Computed values

## rutile GeO2 [P42/mnm, No. 136], Sb_Ge–V_O center, most favourable atomic arrangement for each defect charge
HSE06 hybrid DFT results
remark: not checked against measurements
change in formation energy at a hydrostatic volume change of -1.5% (charge +1, Fermi level at the valence band top): 164 meV
change in formation energy at a hydrostatic volume change of +1.5% (charge +1, Fermi level at the valence band top): -172 meV
change in formation energy at -2% biaxial strain in the (001) plane (charge +1, Fermi level at the valence band top): 312 meV
change in formation energy at +2% biaxial strain in the (001) plane (charge +1, Fermi level at the valence band top): -374 meV
change in formation energy at -1% strain under uniaxial stress along [100] (charge +1, Fermi level at the valence band top): 40 meV
change in formation energy at +1% strain under uniaxial stress along [100] (charge +1, Fermi level at the valence band top): -57 meV

## o-HfO2 [Pca21, No. 29], point defect W_Hf, charge -1, spin 3/2, about C1 symmetry, nucleus: O with 3 Hf at 2.03 to 2.12 Å, 2.79 Å from the atom with the most spin
r²SCAN on HSE06 geometries results
remark: the electron may be partly the host's own; in a test radical the isotropic part was over 25% off the all-electron value
isotropic ¹⁷O hyperfine coupling a: -11.3 MHz
axial ¹⁷O hyperfine coupling b (A∥ = a + 2b): -1.16 MHz

## amorphous In-Ga mixed oxide with a molar In-to-Ga ratio of 1:2, Ga atom (bonded to 5 O; 2.36 Å from the defect) at interstitial H (charge -1; as a hydroxyl; nearest metals Ga at 2.4 Å, Ga at 2.6 Å, In at 2.6 Å, Ga at 2.7 Å and In at 3.0 Å)
LAK on r²SCAN geometries results
remark: such values missed their lab check; a learned potential made the glass; metals trap two of the electrons, and in HSE06 such forms are almost never as stable as charge +1
quadrupole coupling C_Q of ⁷¹Ga: 10.9 MHz

## HfO2 film on the Ge(001) substrate, Ge atom (bonded to 1 F at 1.72 Å, 1 O at 1.85 Å and 2 Ge at 2.46 to 2.50 Å; bonded to the added F; 0.6 Å into the Ge from the interface) at a Ge dangling bond (backed by two Ge and one O) with added F (charge 0; 0.2 Å into the amorphous HfO2 from the interface) in a stack
r²SCAN ΔSCF on HSE06 geometries results
remark: atoms' shifts narrowly missed their lab check; one small model of the interface
core-level Ge 2p binding-energy shift (relative to the mean line inside the Ge without the defect): 1.33 eV

## a-SiO2 (4.1 OH/nm²), band of the bend of CH bonded to two C and Ru (mixed with the C-C stretch of CH bonded to two C and Ru; the highest in wavenumber of 3 such; 2 modes per cell) at the reacting site before the step O-H* + O-Ru(EtCp)* → (O)2Ru* + EtCpH (earlier: Ru(EtCp)(dmpd) binds at O-H and loses dmpd as Hdmpd; dmpd = 2,4-dimethylpentadienyl), cell covering 1.5 square nanometres
rev-vdW-DF2 results
remark: not checked against measurements; one small patch, and a learned potential made the glass
infrared intensity (per cell, field normal to the surface): 0.7 km/mol

## O dangling bond (backed by one Si) with added F near the interface of SiO2 on Si(001) (model 3), at a depth of 5.4 Å in amorphous SiO2 from interface 1
HISS results
remark: one site in one model; one charge is only metastable; a lower structure may be missing; the passivant doesn't stay bonded at the defect; the defect moves or rebonds away from this site; the same calculation in HSE06 missed its lab check
transition level above valence band of Si (0/-1): -0.41 eV
transition level above valence band of Si (-1/-2): 1.80 eV

## clean Si(111) 2×2, adatom/rest-atom reconstructed, surface Si atom (bonded to 3 Si, and to C of the adsorbate; 1.1 Å below the adsorbate-free surface's top heavy atom; one of 2 alike) beside reacted InMe3 (split into CH3In (on Si) and 2 × CH3 (on Si)), surface coverage 0.65 nm⁻²
HSE06 ΔSCF on r²SCAN+rVV10 geometries results
remark: its lab check passed, but had no case like this; the real surface's full reconstruction is left out; other products may be lower
core-level Si 2p3/2 binding energy (from the vacuum level of the adsorbate-free surface, calibrated to one measured line): 104.16 eV
core-level Si 2p3/2 binding-energy shift (relative to the substrate's own line): 0.06 eV

## zinc-blende-type GaN alloyed with Li and Ti at cation fractions of 8.33% and 16.7%, respectively, fully relaxed Ga36Ti8Li4N48 supercell, one special quasi-random structure
r2SCAN meta-GGA results
remark: not checked against measurements
energy relative to the wurtzite phase: 60.8 meV per formula unit

## gaseous Sb(OMe)2, name: dimethoxoantimony
binary-encounter-Bethe (BEB) theory on G0W0 levels//ωB97X-D3(BJ) results
remark: not checked against measurements
total electron-impact ionization cross section at 50 eV: 13.4 Å²
total electron-impact ionization cross section at 70 eV: 14.2 Å²
total electron-impact ionization cross section at 100 eV: 13.9 Å²
total electron-impact ionization cross section at 200 eV: 11.1 Å²
total electron-impact ionization cross section at 500 eV: 6.52 Å²
total electron-impact ionization cross section at 1000 eV: 3.96 Å²

## gaseous Mn(OAc)2, name: bis(acetato)manganese
binary-encounter-Bethe (BEB) theory on G0W0 levels//ωB97X-D3(BJ) results
remark: not checked against measurements
total electron-impact ionization cross section at 100 eV: 18.9 Å²
total electron-impact ionization cross section at 200 eV: 16.2 Å²
total electron-impact ionization cross section at 500 eV: 10.2 Å²
total electron-impact ionization cross section at 1000 eV: 6.34 Å²

## V_N–H complex near the Si3N4/polar GaN interface, 1.5 Å inside the a-Si3N4 layer, measured from interface 1 with the Ga-face (0001) of GaN
HSE06 hybrid DFT results
remark: one site in one model; the passivant doesn't stay bonded at the defect; the defect moves or rebonds away from this site; this method missed its lab check
isotropic Ga-69 hyperfine coupling of the atom with the most spin (charge state +1): 1945.4 MHz

## CH3CHOH on CH2CHCH2-precovered Ir(111) (2.9 CH2CHCH2/nm²), 1.03 nm² of surface per periodic cell
r²SCAN+rVV10//rev-vdW-DF2 results
remark: the same calculation in rev-vdW-DF2 missed its lab check on clean surfaces
formation energy (against CH4(g), H2O(g) and H2(g)): 1.39 eV
change in adsorption energy from the clean surface (positive if weaker): 0.28 eV